DFT results

HSE run on Rb4TlBr5 (I4) finished: heat of formation = -1.74 eV atom⁻¹
DFT-LDA run on WTi5 (R32) finished: heat of formation = 0.08 eV atom⁻¹
HSE run on MgZn2Al3 (Cmmm) finished: heat of formation = 0.03 eV atom⁻¹
r²SCAN run on monoclinic Mg3Cu6Al2Ga (C2/m, monoclinic) finished: heat of formation = -0.13 eV atom⁻¹
MACE-MPA-0 (machine-learned potential) run on tetragonal Li3SbTe4 (I-42m, tetragonal) finished: heat of formation = -0.54 eV atom⁻¹
PET-OMat-S (machine-learned potential) run on Sn2S3Te (Pm) (remark: doubtful: it includes the strain energy of another functional's geometry) finished: heat of formation = -0.26 eV atom⁻¹
PET-MAD-S 1.6 (machine-learned potential) run on trigonal PbSn2SSe2 (P-3m1, trigonal) finished: heat of formation = -0.50 eV atom⁻¹
PBEsol+SOC run on cubic MgZrAuPd (F-43m, cubic) finished: heat of formation = -0.66 eV atom⁻¹